crystal, symmetry, system, method, remark, result
PGO (Pb5Ge3O11), No. 143, "bismuth atom occupying a lead lattice site (Bi(Pb)) (site 7 of 9), on 1 of 15 sublattice sites", MACE-MPA-0 (machine-learned potential), -, energy of substitution 0.14 eV
UCu2Si2, No. 139, "(100) surface plane, 7.8 Å thin film", DFT-PBEsol, -, average distance from each atom to its closest neighbor 2.451 angstrom; vertical distance between the film's topmost and bottommost nuclei 5.952 angstrom; shortest nearest-neighbor distance 2.317 angstrom
BaCaLa, No. 129, "(100) surface plane, 3.9 Å thin film", r²SCAN+SOC, doubtful: a label or description may not fit the structure that was computed, mean density of states in a window of roughly ±0.2 eV centred on E_F 1.719 states/eV per atom
Au3NbTe4, P-43m, "Mg substituting for Au, 1 in 12", mBEEF, -, energy of substitution 0.18 eV
TiFeCoSn, No. 216, -, DFT-r2SCAN, -, mean density of states in a window of roughly ±0.4 eV centred on E_F 0.709 states/eV per atom; near-E_F spin polarization 1.68 %; maximum local spin moment 1.232 μB
Sc2TiRu3Si3, No. 38, "(010) surface plane, 11.6 Å thin film", r²SCAN+rVV10, -, calculated electronic band gap 0.00 eV
Sc6AlGaO, F-43m, -, SevenNet-0 (machine-learned potential), -, atomic volume 18.5 Å^3/atom
AsSeCl, P3m1, "sheet, 1 layer", r²SCAN+D3(BJ), doubtful, ionization potential (IP) 5.82 eV